DFT results

LDA predicts that trigonal Co3Fe (P-3m1, trigonal) (25% unlike-species pairs, P-3m1 ordering) (remark: doubtful: it includes the strain energy of another functional's geometry) has a heat of formation of 0.09 eV/atom.

PBE+D3(BJ) predicts that Sm-type Li (remark: doubtful: it includes the strain energy of another functional's geometry) has an energy relative to fcc of 5.04 meV/atom.

rev-vdW-DF2 predicts that orthorhombic Sc2YN3 (Immm, orthorhombic) (under 6 GPa pressure) has an average volume per atom of 12.1 Å³ per atom.

GGA-PBE predicts that rhombohedral RuBiO3 (R3c, rhombohedral) (+1.5% equibiaxial strain in (0001)) has an average volume per atom of 12.5 Å³ per atom.